{"compound": "Li2OsVO6", "space_group": "R3, #146", "method": "r2SCAN meta-GGA", "energy of formation [eV/atom]": -1.97}
{"compound": "Cs2PdAs2", "space_group": "Cmcm, #63", "method": "HSE06 hybrid DFT", "calculated band gap [eV]": 0.00}